Simulation summary

According to PBEsol, SiGeO4 in #65 (-0.75% biaxial strain parallel to (001)) (remark: without LO-TO splitting) has a highest Γ-point phonon frequency of 887 cm^-1.